Simulation summary

Calculations on Cd2ZnSTe2 (space group Imm2) with LDA yield a cell volume per atom of 28 A^3/atom.
With HISS, we obtain for CuHg2AlSe2S2 (space group Fmm2) a cell volume per atom of 23 A^3/atom.